## K3Hg4 (Immm)
r²SCAN results
real part of the relative permittivity at 633 nm: -0.44
absorptive part ε2 of the complex permittivity for 633 nm light: 1.9

## TiNiPd (C2/m)
r²SCAN results
real part of the relative permittivity at 633 nm: 15
absorptive part ε2 of the complex permittivity for 633 nm light: 21

## MgInSn (I4mm)
r²SCAN results
real part of the relative permittivity at 633 nm: -39
absorptive part ε2 of the complex permittivity for 633 nm light: 21

## Mo₂CoPt (Pmmm)
r²SCAN results
real part of the relative permittivity at 633 nm: -3.3
absorptive part ε2 of the complex permittivity for 633 nm light: 38